Computed values

Q: What does r²SCAN on r²SCAN+rVV10 geometries give for the 180° domain wall on the (112̄0) plane in wurtzite Al₀.₅₈₃Mg₀.₂₀₈Hf₀.₂₀₈N (armchair inversion domain boundary, single random configuration of 240 sites) (remark: not checked against measurements)?
A: The DW energy is 224 mJ/m² and the mean ΔEDW,mig (flat wall, single step) is 163 mJ/m².

Task: estimate the RPBE on rescaled PBEsol geometries result for a freestanding 0.64 nm (101̄0) film of Co (P6₃/mmc, no. 194) (6 atomic layers thick, both Co surface layers 0.71 Å above the subsurface layer as cut, current in the [12̄10] direction at 300 K) (remark: not checked against measurements).
Answer: ballistic-limit G/W (chemical potential shift Δμ = -0.2 eV) 11.1 G₀/nm, ballistic-limit G/W (chemical potential shift Δμ = -0.1 eV) 10.5 G₀/nm, ballistic-limit G/W (chemical potential shift Δμ = +0.1 eV) 10.0 G₀/nm and ballistic-limit G/W (chemical potential shift Δμ = +0.2 eV) 11.4 G₀/nm